DFT results

Crystal; Space group; System; Method; Remark; Result
wurtzite Si0.5Ge0.5; -; (0001) plane strained biaxially by -2.4%; Tersoff (force field); -; lowest optical phonon at the zone centre (negative if imaginary) 131.9 cm⁻¹
trigonal ordered SrBr0.5I1.5; P3m1; -; BLYP+D3; -; lowest optical phonon at the zone centre (negative if imaginary) 29.60 cm⁻¹
monoclinic Pt3NiGe2Si2; Pm; -; SevenNet-0 (machine-learned potential); -; lowest optical phonon at the zone centre (negative if imaginary) 43.18 cm⁻¹
rhombohedral MnCoFe6; R-3m; -; MEAM (force field); -; lowest optical phonon at the zone centre (negative if imaginary) 128.2 cm⁻¹
orthorhombic YMoPt2; Amm2; -; SevenNet-0 (machine-learned potential); doubtful: it relaxed to a cell whose proportions differ from the given one's by over 8%; lowest optical phonon at the zone centre (negative if imaginary) 69.03 cm⁻¹
tetragonal Be12Pt; I4/mmm; +2.25% axial strain in the [001] direction; CHGNet 0.3.0 (machine-learned potential); -; lowest optical phonon at the zone centre (negative if imaginary) 56.70 cm⁻¹
Na2PtO2; Immm; -; r²SCAN; -; "lowest optical phonon at the zone centre (negative if imaginary) 138.5 cm⁻¹; mean electronic relative permittivity 4.152; long-wavelength refractive index (mean over directions) 2.038"
cubic SrTiO3; Pm-3m; -0.5% axial strain in the [001] direction; PET-OMat-S (machine-learned potential); -; lowest optical phonon at the zone centre (negative if imaginary) -135.4 cm⁻¹
hexagonal YSc; P-6m2; (0001) plane strained biaxially by +2.4%; PBE; -; lowest optical phonon at the zone centre (negative if imaginary) 115.7 cm⁻¹
tetragonal NbN; I4_1md; (001) plane strained biaxially by -1.5%; PBE; -; lowest optical phonon at the zone centre (negative if imaginary) 219.5 cm⁻¹
wurtzite GaN; P63mc; at 7.5 GPa; SevenNet-0 (machine-learned potential); -; lowest optical phonon at the zone centre (negative if imaginary) 133.4 cm⁻¹
hcp Cd; P6_3/mmc; -; PBEsol; -; lowest optical phonon at the zone centre (negative if imaginary) 41.50 cm⁻¹
marcasite-type OsP2; Pnnm; +1.6% uniaxial strain along [010]; r²SCAN; -; lowest optical phonon at the zone centre (negative if imaginary) 155.7 cm⁻¹
trigonal Fe2NCl; P3m1; -; PET-OMat-S (machine-learned potential); -; lowest optical phonon at the zone centre (negative if imaginary) 117.5 cm⁻¹
orthorhombic ordered Ta0.5Nb0.5P; Imm2; -1% axial strain in the [100] direction; PBE; doubtful: the k-mesh, or the interpolation on it, may be too coarse; lowest optical phonon at the zone centre (negative if imaginary) 156.0 cm⁻¹
Cd2AsCl; P3m1; -; PBEsol; -; lowest optical phonon at the zone centre (negative if imaginary) 27.03 cm⁻¹